Computed values

Task: estimate the PBEsol ΔSCF on r²SCAN+rVV10 geometries result for a surface Cu atom (bonded to 9 Cu, and to Zn of the adsorbate; level with the adsorbate-free surface's top heavy atom; one of 3 alike) beside the adsorbed product of the step ZnEt* → Zn* + Et* (earlier: ZnEt2 dissociates at its bond to Et) on bare Cu(111) (coverage 1.14 per nm²) (remark: its lab check passed, but had no case like this; the product may have lower forms).
Answer: Cu 2p3/2 core-level binding energy (CLBE, Fermi-level reference, aligned to one measured peak) 932.83 eV and Cu 2p3/2 core-level shift with respect to the substrate line 0.02 eV